Computed values

Crystal & Space group & System & Functional & Remark & Result \\
\hline
α-quartz O2Si & - & P–C complex (P_Si–C_Si), charge 0, spin 1/2, about C1 symmetry, nucleus: O with 1 C at 1.35 Å and 1 Si at 1.61 Å, 1.35 Å from the atom with the most spin & PBEsol on HSE06 geometries & this charge is never the stable one & isotropic ¹⁷O hyperfine coupling a -50.8 MHz; axial ¹⁷O hyperfine coupling b (A∥ = a + 2b) -14.7 MHz; quadrupole coupling eQVzz/h of ¹⁷O -9.62 MHz; net spin on the atom (in its Voronoi cell) 0.093 electrons \\
alpha-Al2O3 & R-3c, no. 167 & Zn-on-Al substitution, charge +1, spin 1, about C3 symmetry, nucleus: O with 3 Al at 1.85 to 1.96 Å and 1 Zn at 1.93 Å, 2.71 Å from the atom with the most spin, mean of 3 alike & HSE & - & isotropic ¹⁷O hyperfine coupling a -9.58 MHz; axial ¹⁷O hyperfine coupling b (A∥ = a + 2b) -13.3 MHz; quadrupole coupling eQVzz/h of ¹⁷O -4.29 MHz; field-gradient asymmetry η 0.73; net spin on the atom (in its Voronoi cell) 0.152 electrons; net s spin on the atom (in its PAW sphere) 0.004 electrons \\
InGaZnO4 & P2/m & Mg on Zn's site next to a vacancy of Zn, Ga and Zn ordered in rows, charge -1, spin 1/2, about C1 symmetry, nucleus: O with 2 Ga at 1.87 to 2.15 Å and 2 Zn at 2.00 to 2.03 Å, 2.53 Å from the atom with the most spin & PBEsol on HSE06 geometries & this charge is never the stable one & isotropic ¹⁷O hyperfine coupling a -1.90 MHz; axial ¹⁷O hyperfine coupling b (A∥ = a + 2b) -13.9 MHz; quadrupole coupling eQVzz/h of ¹⁷O -2.58 MHz; net spin on the atom (in its Voronoi cell) 0.082 electrons \\
HfO2 & Pca2_1, no. 29 & O–H complex (O_i–H_i), charge 0, spin 1/2, about C1 symmetry, nucleus: O with 2 O at 2.05 to 2.29 Å and 3 Hf at 2.08 to 2.22 Å, part of the defect and with the most spin & PBEsol on HSE06 geometries & this charge is never the stable one; the electron may be partly the host's own & isotropic ¹⁷O hyperfine coupling a -35.4 MHz; axial ¹⁷O hyperfine coupling b (A∥ = a + 2b) -77.8 MHz; quadrupole coupling eQVzz/h of ¹⁷O -6.80 MHz; net spin on the atom (in its Voronoi cell) 0.489 electrons \\